DFT results

At the DFT (r2SCAN) level, an O atom (bonded to 1 Ga and 2 Zn; 3.35 Å from the defect) at an O vacancy (charge +2; the missing O was bonded to 2 In and 1 Ga; nearest metals Ga at 2.1 Å, In at 2.4 Å, In at 2.8 Å, Ga at 3.5 Å and In at 3.8 Å) in InGaZnO4 (amorphous, quench rate = 270 K/ps) (remark: such values missed their lab check; a learned potential made the glass; includes a lasting rearrangement of the glass; the sign means little, as η is near 1) shows a ¹⁷O quadrupolar coupling constant C_Q of -5.23 MHz and an EFG asymmetry parameter η of 1.